Simulation summary

orthorhombic Rb2AgNbSe4 (space group Fddd, orthorhombic)
functional: r2SCAN+rVV10 and r2SCAN
strongest Raman line: 247 cm-1
strongest Raman line percent of area: 40
strongest Raman line efficiency: 1400 ×10⁻⁹ per cm per sr
total Raman efficiency: 3500 ×10⁻⁹ per cm per sr
mean electronic permittivity: 4.59

monoclinic Si2SeS3 (space group Cm, monoclinic)
functional: r2SCAN+rVV10 and r2SCAN
strongest Raman line: 389 cm-1
strongest Raman line percent of area: 38
strongest Raman line efficiency: 630 ×10⁻⁹ per cm per sr
total Raman efficiency: 1600 ×10⁻⁹ per cm per sr
mean electronic permittivity: 4.11

orthorhombic Ba2BiVO6 (space group Cmc21, orthorhombic)
functional: r2SCAN meta-GGA
strongest Raman line: 840 cm-1
strongest Raman line percent of area: 15
strongest Raman line efficiency: 110 ×10⁻⁹ per cm per sr
total Raman efficiency: 720 ×10⁻⁹ per cm per sr
mean electronic permittivity: 3.61

BaSr2MoN4 (space group Pmn21)
functional: r2SCAN meta-GGA
strongest Raman line: 369 cm-1
strongest Raman line percent of area: 12
strongest Raman line efficiency: 180 ×10⁻⁹ per cm per sr
total Raman efficiency: 1500 ×10⁻⁹ per cm per sr
mean electronic permittivity: 5.01

hexagonal Li3N (space group P6/mmm, hexagonal)
functional: r2SCAN meta-GGA
strongest Raman line: 630 cm-1
strongest Raman line percent of area: 100
strongest Raman line efficiency: 44 ×10⁻⁹ per cm per sr
total Raman efficiency: 44 ×10⁻⁹ per cm per sr
mean electronic permittivity: 5.12

Ta2Pt3S8 (space group Pbam)
functional: r2SCAN meta-GGA
strongest Raman line: 283 cm-1
strongest Raman line percent of area: 21
strongest Raman line efficiency: 8400 ×10⁻⁹ per cm per sr
total Raman efficiency: 39000 ×10⁻⁹ per cm per sr
mean electronic permittivity: 10.28

trigonal TlPt2Se3 (space group P-3m1, trigonal)
functional: r2SCAN meta-GGA
strongest Raman line: 210 cm-1
strongest Raman line percent of area: 35
strongest Raman line efficiency: 73000 ×10⁻⁹ per cm per sr
total Raman efficiency: 210000 ×10⁻⁹ per cm per sr
mean electronic permittivity: 15.86

lithium niobate-type MgTiO3
functional: r2SCAN meta-GGA
strongest Raman line: 600 cm-1
strongest Raman line percent of area: 26
strongest Raman line efficiency: 790 ×10⁻⁹ per cm per sr
total Raman efficiency: 3100 ×10⁻⁹ per cm per sr
mean electronic permittivity: 4.69